α-alumina [R-3c, #167], (Vac_Al + N_O) complex, charge -1, spin 1/2, about C1 symmetry, nucleus: Al with 6 O at 1.84 to 1.96 Å, 2.72 Å from the atom with the most spin | PBEsol on HSE06 geometries (remark: the isotropic part lacks core polarization) | a_iso(²⁷Al): 39.0 MHz | ²⁷Al dipolar hyperfine coupling b (A_∥ = a_iso + 2b): 2.86 MHz